{"compound": "vapor-phase conversion of B(CH3)3 and CF3 into B(CH2)(CH3)2 and CHF3 by an abstraction mechanism", "method": "transition-state theory with Eckart tunneling on CCSD(T)//ωB97X-D3(BJ)", "remark": "this method's rates of abstraction were about tenfold off measurements", "log₁₀ of the rate coefficient in cm³ molecule⁻¹ s⁻¹ at 100 °C in the high-pressure limit": -17.5, "log₁₀ of the rate coefficient in cm³ molecule⁻¹ s⁻¹ at 200 °C in the high-pressure limit": -16.8, "log₁₀ of the rate coefficient in cm³ molecule⁻¹ s⁻¹ at 300 °C in the high-pressure limit": -16.3, "log₁₀ of the rate coefficient in cm³ molecule⁻¹ s⁻¹ at 400 °C in the high-pressure limit": -15.9}
{"compound": "GeCl4 + SiHCl → GeCl3SiHCl2 (insertion, gas phase)", "method": "transition-state theory with Eckart tunneling on PBE0-D3(BJ)//ωB97X-D3(BJ)", "remark": "the same calculation in ωB97M-V missed its lab check on rates; may be far slower at low pressure", "log₁₀ of the rate coefficient in cm³ molecule⁻¹ s⁻¹ at 100 °C in the high-pressure limit": -12.5, "log₁₀ of the rate coefficient in cm³ molecule⁻¹ s⁻¹ at 200 °C in the high-pressure limit": -12.8, "log₁₀ of the rate coefficient in cm³ molecule⁻¹ s⁻¹ at 300 °C in the high-pressure limit": -13.0, "log₁₀ of the rate coefficient in cm³ molecule⁻¹ s⁻¹ at 400 °C in the high-pressure limit": -13.1}
{"compound": "vapor-phase conversion of SiBr4 and GeH3 into SiBr3 and GeH3Br by an abstraction mechanism", "method": "transition-state theory with Eckart tunneling on ωB97M-V//ωB97X-D3(BJ)", "log₁₀ of the rate coefficient in cm³ molecule⁻¹ s⁻¹ at 100 °C in the high-pressure limit": -20.1, "log₁₀ of the rate coefficient in cm³ molecule⁻¹ s⁻¹ at 200 °C in the high-pressure limit": -18.7, "log₁₀ of the rate coefficient in cm³ molecule⁻¹ s⁻¹ at 300 °C in the high-pressure limit": -17.7, "log₁₀ of the rate coefficient in cm³ molecule⁻¹ s⁻¹ at 400 °C in the high-pressure limit": -17.0}
{"compound": "protolytic elimination of HCl from CrO2Cl2 + H2O2 to form CrO2(OOH)Cl in the gas phase", "method": "transition-state theory with Eckart tunneling on PBE0-D3(BJ)//ωB97X-D3(BJ)", "remark": "the same calculation in ωB97M-V missed its lab check on rates", "log₁₀ of the rate coefficient in cm³ molecule⁻¹ s⁻¹ at 100 °C in the high-pressure limit": -24.8, "log₁₀ of the rate coefficient in cm³ molecule⁻¹ s⁻¹ at 200 °C in the high-pressure limit": -22.7, "log₁₀ of the rate coefficient in cm³ molecule⁻¹ s⁻¹ at 300 °C in the high-pressure limit": -21.3, "log₁₀ of the rate coefficient in cm³ molecule⁻¹ s⁻¹ at 400 °C in the high-pressure limit": -20.3}
{"compound": "vapor-phase conversion of SiCl(CH3)3 and OH into SiCl(CH2)(CH3)2 and H2O by an abstraction mechanism", "method": "transition-state theory with Eckart tunneling on r²SCAN-D4//ωB97X-D3(BJ)", "log₁₀ of the rate coefficient in cm³ molecule⁻¹ s⁻¹ at 100 °C in the high-pressure limit": -9.6, "log₁₀ of the rate coefficient in cm³ molecule⁻¹ s⁻¹ at 200 °C in the high-pressure limit": -10.1, "log₁₀ of the rate coefficient in cm³ molecule⁻¹ s⁻¹ at 300 °C in the high-pressure limit": -10.4, "log₁₀ of the rate coefficient in cm³ molecule⁻¹ s⁻¹ at 400 °C in the high-pressure limit": -10.7}
{"compound": "the gas-phase protolysis AlH(CH3)2 + H2 → AlH2(CH3) + CH4", "method": "transition-state theory with Eckart tunneling on r²SCAN-D4//ωB97X-D3(BJ)", "remark": "the same calculation in ωB97M-V missed its lab check on rates", "log₁₀ of the rate coefficient in cm³ molecule⁻¹ s⁻¹ at 100 °C in the high-pressure limit": -24.6, "log₁₀ of the rate coefficient in cm³ molecule⁻¹ s⁻¹ at 200 °C in the high-pressure limit": -22.0, "log₁₀ of the rate coefficient in cm³ molecule⁻¹ s⁻¹ at 300 °C in the high-pressure limit": -20.3, "log₁₀ of the rate coefficient in cm³ molecule⁻¹ s⁻¹ at 400 °C in the high-pressure limit": -19.1}
{"compound": "the gas-phase silylation InF3 + Si2Cl6 → In(SiCl3)F2 + SiCl3F", "method": "transition-state theory with Eckart tunneling on r²SCAN-D4//ωB97X-D3(BJ)", "remark": "not checked against measurements", "log₁₀ of the rate coefficient in cm³ molecule⁻¹ s⁻¹ at 100 °C in the high-pressure limit": -16.4, "log₁₀ of the rate coefficient in cm³ molecule⁻¹ s⁻¹ at 200 °C in the high-pressure limit": -16.1, "log₁₀ of the rate coefficient in cm³ molecule⁻¹ s⁻¹ at 300 °C in the high-pressure limit": -15.8, "log₁₀ of the rate coefficient in cm³ molecule⁻¹ s⁻¹ at 400 °C in the high-pressure limit": -15.6}
{"compound": "gas-phase silylation Sc(Me-amd)3 + SiH4 → Sc(Me-amd)2(SiH3) + HMe-amd", "system": "HMe-amd: N,N'-dimethylacetamidine, Me-amd: N,N'-dimethylacetamidinate", "method": "transition-state theory with Eckart tunneling on r²SCAN-D4//ωB97X-D3(BJ)", "remark": "not checked against measurements", "log₁₀ of the rate coefficient in cm³ molecule⁻¹ s⁻¹ at 100 °C in the high-pressure limit": -29.4, "log₁₀ of the rate coefficient in cm³ molecule⁻¹ s⁻¹ at 200 °C in the high-pressure limit": -24.2, "log₁₀ of the rate coefficient in cm³ molecule⁻¹ s⁻¹ at 300 °C in the high-pressure limit": -21.2, "log₁₀ of the rate coefficient in cm³ molecule⁻¹ s⁻¹ at 400 °C in the high-pressure limit": -19.8}
{"compound": "formation of RhHClF(CO) from RhCl(CO) and HF by gas-phase oxidative addition", "method": "transition-state theory with Eckart tunneling on ωB97M-V//ωB97X-D3(BJ)", "remark": "this method missed its lab check on rates; needs a change of spin, so may be far slower; another path, which needs no crossing of spins, may set the rate; may be far slower at low pressure", "log10 of the high-pressure-limit rate constant (cm³ molecule⁻¹ s⁻¹) for the singlet pathway at 100 °C": -21.1, "log10 of the high-pressure-limit rate constant (cm³ molecule⁻¹ s⁻¹) for the singlet pathway at 200 °C": -19.2, "log10 of the high-pressure-limit rate constant (cm³ molecule⁻¹ s⁻¹) for the singlet pathway at 300 °C": -18.0, "log10 of the high-pressure-limit rate constant (cm³ molecule⁻¹ s⁻¹) for the singlet pathway at 400 °C": -17.1}
{"compound": "the gas-phase ligand exchange Pt(CH3)2(cod) + SiH3N(CH3)2 → Pt(N(CH3)2)(CH3)(cod) + SiH3CH3", "system": "cod: 1,5-cyclooctadiene", "method": "transition-state theory with Eckart tunneling on r²SCAN-D4//ωB97X-D3(BJ)", "remark": "not checked against measurements", "log₁₀ of the rate coefficient in cm³ molecule⁻¹ s⁻¹ at 100 °C in the high-pressure limit": -39.4, "log₁₀ of the rate coefficient in cm³ molecule⁻¹ s⁻¹ at 200 °C in the high-pressure limit": -34.8, "log₁₀ of the rate coefficient in cm³ molecule⁻¹ s⁻¹ at 300 °C in the high-pressure limit": -31.8, "log₁₀ of the rate coefficient in cm³ molecule⁻¹ s⁻¹ at 400 °C in the high-pressure limit": -29.7}
{"compound": "the gas-phase protolysis MoI4 + HCl → MoClI3 + HI", "method": "transition-state theory with Eckart tunneling on r²SCAN-D4//ωB97X-D3(BJ)", "remark": "the same calculation in ωB97M-V missed its lab check on rates; part of the path wasn't followed, so the barrier may be higher", "log₁₀ of the rate coefficient in cm³ molecule⁻¹ s⁻¹ at 100 °C in the high-pressure limit": -19.0, "log₁₀ of the rate coefficient in cm³ molecule⁻¹ s⁻¹ at 200 °C in the high-pressure limit": -17.6, "log₁₀ of the rate coefficient in cm³ molecule⁻¹ s⁻¹ at 300 °C in the high-pressure limit": -16.7, "log₁₀ of the rate coefficient in cm³ molecule⁻¹ s⁻¹ at 400 °C in the high-pressure limit": -16.0}
{"compound": "homogeneous gas reaction in which TaF5 and GeH4 swap ligands to yield TaHF4 and GeH3F", "method": "transition-state theory with Eckart tunneling on r²SCAN-D4//ωB97X-D3(BJ)", "remark": "not checked against measurements", "log₁₀ of the rate coefficient in cm³ molecule⁻¹ s⁻¹ at 100 °C in the high-pressure limit": -26.7, "log₁₀ of the rate coefficient in cm³ molecule⁻¹ s⁻¹ at 200 °C in the high-pressure limit": -23.6, "log₁₀ of the rate coefficient in cm³ molecule⁻¹ s⁻¹ at 300 °C in the high-pressure limit": -21.7, "log₁₀ of the rate coefficient in cm³ molecule⁻¹ s⁻¹ at 400 °C in the high-pressure limit": -20.3}